Calculated properties

crystal; system; theory; remark; result
F-Si(100) surface (2×1, 1 F on each dimer atom); "etch step (*Si)SiF3 + Br2(g) → *SiBr + SiBrF3(g) (Br2 breaking the last Si-Si back bond; once the site has reacted with 2 F2), simulation cell of 1.18 nm²"; rev-vdW-DF2//r²SCAN+rVV10; not checked against measurements; adsorption energy E_ads before reaction (negative = exothermic) -0.24 eV
chlorine-covered germanium (001) 2×1 surface; "reaction Si2H6(g) + Cl* → SiH3* + SiH3Cl(g) (exchange with a surface group; the two bonds swap partners) at a surface Ge atom, A = 2.56 nm² per surface cell"; HSE06-D3(BJ)//r²SCAN+rVV10; not checked against measurements; "E_ads before reaction (negative = bound) -0.30 eV; E(separated products) − E(separated reactants) -0.80 eV; ΔE_rxn from the separated reactants to the adsorbed products, prior to desorption -0.98 eV; E_des of the gaseous product 0.18 eV"
(0001) face of β-Si3N4 carrying 6.0 Si–H and 6.0 NH per nm²; etch step (*N)2(*NH)SiH + H2O(g) → (*N)2(*NH)Si(OH) + H2(g) (H2O replacing H), simulation cell of 1.50 nm²; HSE06-D3(BJ)//r²SCAN+rVV10 with a ωB97M-V cluster correction; not checked against measurements; "adsorption energy E_ads before reaction (negative = exothermic) -0.37 eV; net energy change from isolated reactants to isolated products -1.02 eV; ΔE (separated reactants → adsorbed products) -1.09 eV; desorption energy of the gas-phase product 0.07 eV"
hydroxylated α-Al2O3(0001) with 15.3 bridging OH/nm²; "reaction O-Al(OiPr)2* + H2O → O-Al(OH)(OiPr)* + iPrOH (co-reactant's ligand exchange; following O-H* + Al(OiPr)3 → O-Al(OiPr)2* + iPrOH; the grafted Al is bonded to one O and two OH of the surface), A = 1.37 nm² per surface cell"; RPBE//r²SCAN+rVV10; not checked against measurements; "E_ads before reaction (negative = bound) -0.13 eV; E(separated products) − E(separated reactants) -0.34 eV; reaction energy from separated reactants to separated products, best site found -0.42 eV; ΔE_rxn from the separated reactants to the adsorbed products, prior to desorption 0.11 eV; E_des of the gaseous product -0.45 eV"
ZnF2(110); ligand transfer F* + GaCl3 → Cl* + GaFCl2, which hands Cl to a top Zn atom (originally bonded to 5 F), 1.65 nm² cell; HSE06-D3(BJ)//r²SCAN+rVV10; not checked against measurements; "E_ads before reaction (negative = bound) -1.91 eV; energy of reaction between the separated reactants and the separated products 0.13 eV"
hydroxylated rutile SnO2(110), with 4.7 terminal OH and 4.7 bridging OH per nm²; reaction O-H* + Sn(NEtMe)4 → O-Sn(NEtMe)3* + HNEtMe (first ligand exchange), 1.29 nm² cell; RPBE//r²SCAN+rVV10; "not checked against measurements; other bonds change too; sensitive to the slab's thickness"; "E_ads before reaction (negative = bound) 0.76 eV; E(separated products) − E(separated reactants) 0.19 eV; ΔE_rxn from the separated reactants to the adsorbed products, prior to desorption 0.43 eV; E_des of the gaseous product -0.25 eV"
Si0.5Ge0.5(100)-(2×1):Cl (one Cl per dimer atom); "etch step (*Ge)(*Si)GeCl2 + H(g) → (*Si)GeHCl2 + *Ge• (H• breaking the Ge-Ge back bond; once the site has reacted with 1 Cl2), at a site with one Ge that starts bonded to Cl at 2.18, Cl at 2.27, Si at 2.44 and Ge at 2.52 Å, whose 2.52 Å bond breaks, 1.22 nm² cell"; r²SCAN+rVV10; "not checked against measurements; includes the strain of a crowded layer; one random arrangement of the alloy"; "adsorption energy E_ads before reaction (negative = exothermic) -0.06 eV; ΔEr for the best of the sites examined (separated reactants to product) -1.95 eV"
InF3(01-12); ligand transfer F* + Ga(CH3)3 → CH3* + GaF(CH3)2, which hands CH3 to a top In atom (originally bonded to 6 F), surface area of 1.17 nm² per cell; RPBE//r²SCAN+rVV10; "not checked against measurements; a ligand has nearly transferred in the adsorbed state"; E_ads before reaction (negative = bound) -0.41 eV
adsorbate-free RuO2(110); reaction Ti(NMe2)4 → Ti(NMe2)3* + NMe2* (dissociative adsorption), A = 1.18 nm² per surface cell; rev-vdW-DF2//r²SCAN+rVV10; "not checked against measurements; its electronic state is in doubt; r2SCAN+rVV10's magnetism here may be an artefact"; "E_ads before reaction (negative = bound) -2.27 eV; energy of reaction from isolated reactants to product, at the best site identified -5.17 eV"
α-cristobalite SiO2(101) with a single-silanol density of 4.9 nm⁻²; "reaction Sn-O-H* + GaMe3 → Sn-O-GaMe2* + CH4 (next cycle's ligand exchange; following O-H* + SnCl4 → O-SnCl3* + HCl and then O-SnCl3* + H2O → O-SnCl2(OH)* + HCl and then O-SnCl2(OH)* + H2O → O-SnCl(OH)2* + HCl and then O-SnCl(OH)2* + H2O → O-Sn(OH)3* + HCl; the grafted Sn is bonded to one O and one OH of the surface), in-plane supercell area of 1.63 nm²"; RPBE//r²SCAN+rVV10; "not checked against measurements; the starting surface has a lower form"; "adsorption energy E_ads of the reactant (negative = exothermic) 0.11 eV; net energy change from isolated reactants to isolated products -1.07 eV; energy of the adsorbed products relative to the separated reactants, prior to desorption -0.83 eV; desorption energy E_des of the gaseous product -0.23 eV"
AlN(10-10) clean surface; "reaction Mg(C5H5)2(g) → MgC5H5* + C5H5* (dissociative adsorption; MgC5H5 goes to the Al atom and C5H5 to the N atom) at two top atoms that face each other across a trough (bare Al and bare N), A = 1.23 nm² per surface cell"; ωB97M-V//r²SCAN+rVV10; not checked against measurements; E_ads before reaction (negative = bound) -3.60 eV
amorphous Si2N2O with 1.7 NH2, 3.4 OH and 3.4 NH per nm²; etch step (*N)(*O)2Si(NH2) + HCl(g) → (*O)2SiCl(NH2) + *NH (HCl breaking the Si-N back bond), at the Si that starts bonded to O at 1.63, O at 1.64, N at 1.71 and N at 1.72 Å, whose 1.72 Å bond breaks, 1.18 nm² cell; r²SCAN+rVV10; "not checked against measurements; a proton is already shared or passed in the adsorbed state; one patch of a glass that a learned potential made; one site of one small amorphous model; the surface is metastable, as it has a lower form"; adsorption energy E_ads before reaction (negative = exothermic) -0.85 eV
MgF2(110); ligand transfer F* + SiBr4 → Br* + SiFBr3, which hands Br to a top Mg atom (originally bonded to 5 F), surface area of 1.58 nm² per cell; rev-vdW-DF2//r²SCAN+rVV10; not checked against measurements; "E_ads before reaction (negative = bound) -0.60 eV; ΔE_rxn (separated reactants → adsorbed products, before desorption) -0.30 eV"
hydroxylated m-HfO2(-111) with 2.3 terminal and 2.3 bridging OH per nm²; reaction O-H* + InCl3 → O-InCl2* + HCl (first ligand exchange), in-plane supercell area of 1.31 nm²; rev-vdW-DF2//r²SCAN+rVV10; not checked against measurements; "adsorption energy E_ads of the reactant (negative = exothermic) -2.38 eV; net energy change from isolated reactants to isolated products -0.46 eV; overall reaction energy at the most favourable site found (isolated reactants → isolated products) -0.76 eV; energy of the adsorbed products relative to the separated reactants, prior to desorption -0.77 eV; desorption energy E_des of the gaseous product 0.31 eV"
β-ZrF4 (100) surface; "ligand transfer F* + AlCl(CH3)2 → CH3* + AlFCl(CH3), which hands CH3 to a top Zr atom (originally bonded to 6 F; already with 1 CH3 in place of as many F), surface area of 1.54 nm² per cell"; RPBE//r²SCAN+rVV10; not checked against measurements; "E_ads before reaction (negative = bound) -0.22 eV; ΔE_rxn (separated reactants → adsorbed products, before desorption) 1.02 eV; energy of the separated products relative to the separated reactants, in the most stable surface configuration found 0.76 eV"
bare (010) face of alpha-phase MoO3; ligand transfer O* + SOBr2 → O-SOBr* + Br*, which hands Br to a top Mo atom (originally bonded to 6 O), surface area of 1.29 nm² per cell; rev-vdW-DF2//r²SCAN+rVV10; "not checked against measurements; the slab may be too thin"; "E_ads before reaction (negative = bound) -0.30 eV; reaction energy from the separated reactants to the product 1.18 eV"
LaF3(0001); ligand transfer F* + ZrCl4 → Cl* + ZrFCl3, which hands Cl to a top La atom (originally bonded to 9 F), surface area of 1.33 nm² per cell; rev-vdW-DF2//r²SCAN+rVV10; not checked against measurements; "E_ads before reaction (negative = bound) -1.62 eV; energy of reaction between the separated reactants and the separated products -0.31 eV; ΔE_rxn (separated reactants → adsorbed products, before desorption) -1.67 eV; desorption energy (E_des) of the gas-phase product 1.36 eV"
bare InP(110) slab; etch step HCl(g) → Cl (on 1 In) + H (on 1 P) (HCl splitting its H-Cl bond, starting over In and P), simulation cell of 1.47 nm²; r²SCAN+rVV10; not checked against measurements; "adsorption energy E_ads before reaction (negative = exothermic) -0.37 eV; reaction energy from separated reactants to product -1.37 eV; energy of the same dissociation from the separated reactants to its lowest product found, which may be bonded otherwise than in the equation -1.52 eV"
clean rutile GeO2(110) surface; "etch step *Ge + *OH + HCl(g) → *Ge-Cl + H2O(g) (HCl turning OH into H2O; once the site has reacted with 1 HCl), simulation cell of 1.07 nm²"; RPBE//r²SCAN+rVV10; "not checked against measurements; sensitive to the slab's thickness"; "adsorption energy E_ads before reaction (negative = exothermic) 0.08 eV; net energy change from isolated reactants to isolated products 1.27 eV; ΔE_rxn (separated reactants → separated products, best site found) 0.63 eV; ΔE (separated reactants → adsorbed products) 0.11 eV"
diamond(100)-(2×1), with one H on each dimer atom; etch step (*C)2(*CH)CH + CH3(g) → (*C)2(*CH)C• + CH4(g) (CH3• taking H), 1.01 nm² cell; HSE06-D3(BJ)//r²SCAN+rVV10 with a CCSD(T) cluster correction; not checked against measurements; "adsorption energy E_ads before reaction (negative = exothermic) -0.11 eV; net energy change from isolated reactants to isolated products 0.00 eV; ΔE (separated reactants → adsorbed products) -0.14 eV; desorption energy of the gas-phase product 0.14 eV"
fluorinated m-ZrO2(-111) with 18.0 F/nm²; "ligand transfer F* + AlCl(CH3)2 → CH3* + AlFCl(CH3), which hands CH3 to a top Zr atom (originally bonded to 5 F and 3 O; already with 1 CH3 in place of as many F), surface area of 1.33 nm² per cell"; RPBE//r²SCAN+rVV10; "not checked against measurements; the starting surface has a lower form; the surface is metastable, as it has a lower form"; "E_ads before reaction (negative = bound) -0.09 eV; energy of reaction between the separated reactants and the separated products 0.86 eV"
Al(111) surface, no adsorbates or surface termination groups; reaction AlHMe2 → AlMe2* + H* (dissociative adsorption), A = 1.10 nm² per surface cell; RPBE//r²SCAN+rVV10; not checked against measurements; "E_ads before reaction (negative = bound) -0.50 eV; reaction energy relative to the separated reactants 0.09 eV"
GaN(000-1) with adsorbed H; "reaction Zn(C2H5)2(g) + H* → ZnC2H5* + C2H6(g) (exchange with a surface group; the molecule's C atom bonds to the surface group's H atom, and the rest of the molecule stays on the surface) at a surface N atom, H coverage of 3/4 monolayer, surface supercell of 1.05 nm²"; rev-vdW-DF2//r²SCAN+rVV10; not checked against measurements; "E_ads before reaction (negative = bound) -0.96 eV; E(separated products) − E(separated reactants) -0.73 eV; ΔE_rxn from the separated reactants to the adsorbed products, prior to desorption -0.97 eV; E_des of the gaseous product 0.25 eV"
hydroxylated w-ZnO(10-10) (3.0 terminal OH, 3.0 bridging OH and 3.0 H2O per nm²); reaction O-H* + BCl3 → O-BCl2* + HCl (first ligand exchange), A = 1.34 nm² per surface cell; rev-vdW-DF2//r²SCAN+rVV10; "not checked against measurements; other bonds change too"; "E_ads before reaction (negative = bound) -1.63 eV; E(separated products) − E(separated reactants) -0.67 eV"
(110) face of molybdenum with 0.5 monolayer of atomic oxygen in a (2×1) superstructure on threefold-coordinated hollow sites; reaction InMe3 → InMe2* + Me* (dissociative adsorption), A = 1.12 nm² per surface cell; r²SCAN+rVV10; not checked against measurements; "E_ads before reaction (negative = bound) -1.02 eV; reaction energy relative to the separated reactants -1.99 eV; energy of reaction from isolated reactants to product, at the best site identified -2.15 eV"
otherwise H-covered 4H-SiC(0001) with bilayer steps; "reaction SiF4(g) → SiF3* + F* (dissociative adsorption; SiF3 goes to the C atom and F to the Si atom) at an atom of a step's edge and the lower terrace's nearest (bare C and bare Si), 2.62 nm² cell"; r²SCAN+rVV10; not checked against measurements; "E_ads before reaction (negative = bound) -0.26 eV; reaction energy relative to the separated reactants -3.27 eV"
hydrogen-covered germanium (001) 2×1 surface; "reaction Ge2H6(g) + H* → GeH3* + GeH4(g) (exchange with a surface group; the molecule's Ge atom gives one of its own H atoms to the leaving group, and takes the surface's) at a surface Sn atom next to Ge, A = 2.56 nm² per surface cell"; HSE06-D3(BJ)//r²SCAN+rVV10; not checked against measurements; "E_ads before reaction (negative = bound) -0.54 eV; reaction energy from separated reactants to separated products, best site found -0.47 eV"
adsorbate-free anatase TiO2(001); etch step CF4(g) → CF3 (on 1 O and 1 Ti) + F (on 1 Ti), with the surface's Ti-O parted (CF4 breaking its C-F bond), surface area of 1.28 nm² per cell; rev-vdW-DF2//r²SCAN+rVV10; "not checked against measurements; the surface is metastable, as it has a lower form"; "E_ads before reaction (negative = bound) -0.14 eV; reaction energy from the separated reactants to the product -2.36 eV"
otherwise clean InAs(001)-β2(2×4); "reaction AsH3(g) + CH3* → AsH2* + CH4(g) (exchange with a surface group; the molecule's H atom bonds to the surface group's C atom, and the rest of the molecule stays on the surface) at a surface In atom at the trench's edge, a neighbouring As bears H, 2.96 nm² cell"; r²SCAN+rVV10; not checked against measurements; "E_ads before reaction (negative = bound) -0.60 eV; E(separated products) − E(separated reactants) -0.74 eV; reaction energy from separated reactants to separated products, best site found -1.17 eV; ΔE_rxn from the separated reactants to the adsorbed products, prior to desorption -0.97 eV; E_des of the gaseous product 0.23 eV"
adsorbate-free MgO(100); reaction AlMe3 → AlMe2* + Me* (dissociative adsorption), A = 1.41 nm² per surface cell; ωB97M-V//r²SCAN+rVV10; not checked against measurements; "E_ads before reaction (negative = bound) -2.01 eV; reaction energy relative to the separated reactants 0.05 eV"
θ-TaN(0001) with Ta as the outermost layer, clean; etch step SF6(g) → 3 F (each on 1 Ta) + SF3 (near the surface, with no covalent bond to it), where the SF3 is held as a cation (SF6 breaking its S-F bond), surface area of 0.89 nm² per cell; RPBE//r²SCAN+rVV10; "not checked against measurements; its electronic state is in doubt; the surface is metastable, as it has a lower form"; "E_ads before reaction (negative = bound) 0.16 eV; reaction energy from the separated reactants to the product -4.54 eV"
clean (110) surface of GaP; etch step CF4(g) → CF3 (near the surface, with no covalent bond to it) + F (on 1 Ga) (CF4 breaking its C-F bond), surface area of 1.25 nm² per cell; RPBE//r²SCAN+rVV10; not checked against measurements; "E_ads before reaction (negative = bound) 0.17 eV; reaction energy of the same dissociation from separated reactants to the lowest-energy product found (bonding may differ from the equation) -0.03 eV"